[HSE06 ΔSCF on r2SCAN+rVV10 geometries] OH-terminated amorphous SiO2 (4.1 OH nm⁻²), O atom (in a molecule with no bond to the surface; bonded to C; accepting 2 H bonds from O) of intact adsorbed acetone, coverage 0.69 per nm² (remark: its lab check passed, but had no case like this; one small patch, and a learned potential made the glass; the surface is metastable, as it has a lower form; at best metastable, as a reacted form is lower): core-level O 1s binding energy (from the vacuum level of the adsorbate-free surface, calibrated to one measured line) = 538.53 eV, core-level O 1s binding-energy shift (relative to the substrate's own line) = 0.36 eV
[r2SCAN ΔSCF on r2SCAN+rVV10 geometries] bare α-Al2O3(0001), surface O atom (bonded to 2 Al, and to C of the adsorbate; 0.5 Å above the adsorbate-free surface's top heavy atom) beside reacted CF2 (split into CF (on Al and O) and F (on Al)), coverage 0.73 per nm² (remark: its lab check passed, but had no case like this; other products may be lower): core-level O 1s binding energy (from the vacuum level of the adsorbate-free surface, calibrated to one measured line) = 538.53 eV, core-level O 1s binding-energy shift (relative to the substrate's own line) = 3.19 eV, initial-state part of the O 1s shift (relative to the substrate's own line) = 2.99 eV, final-state (screening) part of the O 1s shift (relative to the substrate's own line) = 0.20 eV
[r2SCAN ΔSCF on r2SCAN+rVV10 geometries] Mo(110) with half a monolayer of O adsorbed at three-fold hollows in a (2×1) pattern, surface O atom (bonded to 3 Mo, and to Ti of the adsorbate; 0.2 Å above the adsorbate-free surface's top heavy atom; one of 2 alike) beside the adsorbed product of the step TiCl4 → TiCl3* + Cl*, coverage 0.89 per nm² (remark: its lab check passed, but had no case like this; the product may have lower forms): core-level O 1s binding energy (from the Fermi level, calibrated to one measured line) = 530.91 eV
[r2SCAN ΔSCF on r2SCAN+rVV10 geometries] clean Cu(111) surface, O atom (bonded to N) of intact adsorbed NO, coverage 1.14 per nm²: core-level O 1s binding energy (from the Fermi level, calibrated to one measured line) = 530.51 eV
[r2SCAN ΔSCF on r2SCAN+rVV10 geometries] hydroxylated monoclinic HfO2(-111) surface (2.3 terminal OH/nm², 2.3 bridging OH/nm²), surface O atom (bonded to 3 Hf, and to Hf of the adsorbate; 1.3 Å below the adsorbate-free surface's top heavy atom) beside the adsorbed product of the step O-H* + Hf(NEtMe)4 → O-Hf(NEtMe)3* + HNEtMe, coverage 0.76 per nm² (remark: its lab check passed, but had no case like this; the product may have lower forms): core-level O 1s binding energy (from the vacuum level of the adsorbate-free surface, calibrated to one measured line) = 535.12 eV, core-level O 1s binding-energy shift (relative to the substrate's own line) = -0.09 eV, initial-state part of the O 1s shift (relative to the substrate's own line) = -0.07 eV, final-state (screening) part of the O 1s shift (relative to the substrate's own line) = -0.02 eV
[PBEsol ΔSCF on r2SCAN+rVV10 geometries] Ru(0001) surface with a 1/4 ML p(2×2) oxygen adlayer in hcp hollow sites, surface O atom (bonded to 3 Ru, and to Hf of the adsorbate; 0.2 Å above the adsorbate-free surface's top heavy atom) beside reacted HfCp2Me2 (split into C11H13Hf (on O) and CH3 (on Ru)), coverage 0.99 per nm² (remark: its lab check passed, but had no case like this; other products may be lower): core-level O 1s binding energy (from the Fermi level, calibrated to one measured line) = 530.91 eV
[HSE06 ΔSCF on r2SCAN+rVV10 geometries] GaAs(110), with one OH on each top Ga and one H on each top As, surface O atom (bonded to H and Ga; level with the surface's top heavy atom; one of 6 alike) (remark: its lab check passed, but had no case like this; the surface is metastable, as it has a lower form): core-level O 1s binding energy (from the vacuum level, calibrated to one measured line) = 535.67 eV
[r2SCAN ΔSCF on HSE06 geometries] SiO2/Si0.75Ge0.25(001) strained to Si, mean line of the regular O atoms inside the amorphous SiO2 in a stack (remark: one small model of the interface; the alloy is an ordered stand-in): core-level O 1s binding energy (from the valence band maximum of Si0.75Ge0.25, calibrated to one measured line) = 532.88 eV
[HSE06 ΔSCF on r2SCAN+rVV10 geometries] bare a-InGaZnO4 surface, surface O atom (bonded to Ga and Zn, and to Al of the adsorbate; 1.1 Å below the adsorbate-free surface's top heavy atom) beside reacted AlEt3 (split into C4H10Al (on O) and C2H5 (on Ga)), coverage 0.86 per nm² (remark: its lab check passed, but had no case like this; one small patch, and a learned potential made the glass; other products may be lower): core-level O 1s binding energy (from the vacuum level of the adsorbate-free surface, calibrated to one measured line) = 535.87 eV, core-level O 1s binding-energy shift (relative to the substrate's own line) = -0.18 eV
[LAK ΔSCF on r2SCAN geometries] m-phase HfO2(001) contacted on both sides by Ti3AlC(001), O atom (bonded to 3 Hf at 2.04 to 2.24 Å; 4.7 Å into the monoclinic HfO2(001) from the electrode's outer plane) in a stack (remark: atoms' shifts narrowly missed their lab check; one small model of the interface; the stack's own moments are left out; the oxide's binding energies are probably too high): core-level O 1s binding energy (from the Fermi level, calibrated to one measured line) = 531.59 eV
[r2SCAN ΔSCF on HSE06 geometries] HfO2/SiO2/Si(110), mean line of the regular O atoms inside the amorphous HfO2 in a stack (remark: one small model of the interface; includes this model's interface dipole): core-level O 1s binding energy (from the valence band maximum of Si, calibrated to one measured line) = 530.42 eV
[HSE06 ΔSCF on r2SCAN+rVV10 geometries] hydroxylated monoclinic ZrO2(-111), with 4.5 bridging OH per nm², surface O atom (bonded to Zr, and to Hf of the adsorbate; accepting an H bond from O; 0.3 Å above the adsorbate-free surface's top heavy atom) beside the adsorbed product of the step O-Hf(C5H5)(NMe2)2* + H2O → O-Hf(C5H5)(NMe2)(OH)* + HNMe2 (earlier: HfCp(NMe2)3 binds at O-H and loses NMe2 as HNMe2), coverage 0.75 per nm² (remark: its lab check passed, but had no case like this; the product may have lower forms): core-level O 1s binding energy (from the vacuum level of the adsorbate-free surface, calibrated to one measured line) = 534.17 eV, core-level O 1s binding-energy shift (relative to the substrate's own line) = -0.46 eV